Simulation summary

With r2SCAN molecular dynamics, we obtain for the Si recoil in cubic Si (Fd-3m, No. 227) (bonded to 4 Si, 144-atom cell at 0 K, kicked about 3° off [211], 22° from pointing at a bonded neighbour, on a line that passes 0.9 Å from the Si atom 2.2 Å ahead, one trajectory after a recoil of 15.7 eV) a kinetic energy of the primary knock-on atom at 3.27 fs of 14.73 eV, a kinetic energy of the primary knock-on atom at 5.54 fs of 12.65 eV, a kinetic energy of the primary knock-on atom at 8.03 fs of 9.17 eV, a kinetic energy of the primary knock-on atom at 11.06 fs of 5.28 eV, a kinetic energy of the primary knock-on atom at 16.67 fs of 3.35 eV and a kinetic energy of the primary knock-on atom at 24.75 fs of 2.24 eV.
Calculations on the C recoil in cubic SiC (F-43m, No. 216) (bonded to 4 Si, 184-atom cell at 0 K, kicked about 3° off [100], 52° from pointing at a bonded neighbour, on a line that passes 0.2 Å from the C atom 4.3 Å ahead, one trajectory after a recoil of 18.8 eV) with r2SCAN molecular dynamics yield a kinetic energy of the primary knock-on atom at 23.91 fs of 1.36 eV, a kinetic energy of the primary knock-on atom at 37.59 fs of 0.49 eV, a kinetic energy of the primary knock-on atom at 53.7 fs of 0.11 eV, a kinetic energy of the primary knock-on atom at 82.95 fs of 0.08 eV, a kinetic energy of the primary knock-on atom at 120.18 fs of 0.08 eV and a kinetic energy of the primary knock-on atom at 181.91 fs of 0.23 eV.
Calculations on the N recoil in Si3N4 (β-Si3N4 structure, off the threefold axes, bonded to 3 Si, 182-atom cell at 0 K, kicked along [-0.5 1 -0.5 -0.02], 62° from pointing at a bonded neighbour, on a line that passes 0.0 Å from the N atom 4.8 Å ahead, one trajectory after a recoil of 29.7 eV) with r2SCAN molecular dynamics yield a kinetic energy of the primary knock-on atom at 25.64 fs of 1.46 eV, a kinetic energy of the primary knock-on atom at 39.35 fs of 0.44 eV, a kinetic energy of the primary knock-on atom at 60.17 fs of 1.03 eV, a kinetic energy of the primary knock-on atom at 86.56 fs of 0.56 eV, a kinetic energy of the primary knock-on atom at 131.6 fs of 0.32 eV and a kinetic energy of the primary knock-on atom at 196.33 fs of 0.03 eV.
Calculations on the Al recoil in hexagonal AlN (P6_3mc, No. 186) (wurtzite structure, bonded to 4 N, 192-atom cell at 0 K, kicked about 3° off [11-20], 33° from pointing at a bonded neighbour, on a line that passes 0.2 Å from the Al atom 3.1 Å ahead, one trajectory after a recoil of 61.6 eV) with r2SCAN molecular dynamics yield a kinetic energy of the primary knock-on atom at 3.22 fs of 54.84 eV, a kinetic energy of the primary knock-on atom at 4.87 fs of 46.08 eV, a kinetic energy of the primary knock-on atom at 7.24 fs of 36.70 eV, a kinetic energy of the primary knock-on atom at 10.62 fs of 23.42 eV, a kinetic energy of the primary knock-on atom at 16.82 fs of 10.81 eV and a kinetic energy of the primary knock-on atom at 24.48 fs of 8.16 eV.
Calculations on the Mg recoil in cubic MgO (Fm-3m, No. 225) (bonded to 6 O, 184-atom cell at 0 K, kicked about 3° off [100], 3° from pointing at a bonded neighbour, on a line that passes 0.1 Å from the O atom 2.1 Å ahead, one trajectory after a recoil of 117 eV) with r2SCAN molecular dynamics yield a kinetic energy of the primary knock-on atom at 34.3 fs of 1.14 eV, a kinetic energy of the primary knock-on atom at 51.47 fs of 1.45 eV, a kinetic energy of the primary knock-on atom at 76.3 fs of 1.96 eV, a kinetic energy of the primary knock-on atom at 113.99 fs of 0.44 eV, a kinetic energy of the primary knock-on atom at 171.57 fs of 0.73 eV and a kinetic energy of the primary knock-on atom at 257.46 fs of 0.69 eV.
With r2SCAN molecular dynamics, we obtain for the O recoil in Al2O3 (corundum structure, bonded to 4 Al, 190-atom cell at 0 K, kicked along [0.96 -1 0.04 0.74], 29° from pointing at a bonded neighbour, on a line that passes 0.8 Å from the O atom 2.6 Å ahead, one trajectory after a recoil of 46.9 eV) a kinetic energy of the primary knock-on atom at 28.35 fs of 1.90 eV, a kinetic energy of the primary knock-on atom at 42.49 fs of 1.23 eV, a kinetic energy of the primary knock-on atom at 63.22 fs of 0.55 eV, a kinetic energy of the primary knock-on atom at 92.59 fs of 0.84 eV, a kinetic energy of the primary knock-on atom at 139.61 fs of 1.08 eV and a kinetic energy of the primary knock-on atom at 211.01 fs of 0.15 eV.
With r2SCAN molecular dynamics, we obtain for the Si recoil in cubic SiGe (F-43m, No. 216) (bonded to 4 Ge, 144-atom cell at 0 K, kicked about 3° off [110], 38° from pointing at a bonded neighbour, on a line that passes 0.2 Å from the Si atom 3.9 Å ahead, one trajectory after a recoil of 20.6 eV) a kinetic energy of the primary knock-on atom at 36.79 fs of 8.64 eV, a kinetic energy of the primary knock-on atom at 55.46 fs of 6.86 eV, a kinetic energy of the primary knock-on atom at 82.93 fs of 0.64 eV, a kinetic energy of the primary knock-on atom at 124.53 fs of 0.23 eV, a kinetic energy of the primary knock-on atom at 187.96 fs of 0.34 eV and a kinetic energy of the primary knock-on atom at 275.71 fs of 0.18 eV.
With r2SCAN molecular dynamics, we obtain for the C recoil in cubic C (Fd-3m, No. 227) (bonded to 4 C, 184-atom cell at 0 K, kicked along [-1 0.19 0], 47° from pointing at a bonded neighbour, on a line that passes 0.7 Å from the C atom 3.5 Å ahead, one trajectory after a recoil of 35.7 eV) a kinetic energy of the primary knock-on atom at 2.41 fs of 29.27 eV, a kinetic energy of the primary knock-on atom at 3.47 fs of 24.73 eV, a kinetic energy of the primary knock-on atom at 5.24 fs of 19.16 eV, a kinetic energy of the primary knock-on atom at 7.22 fs of 15.79 eV, a kinetic energy of the primary knock-on atom at 11.22 fs of 6.42 eV and a kinetic energy of the primary knock-on atom at 16.85 fs of 0.69 eV.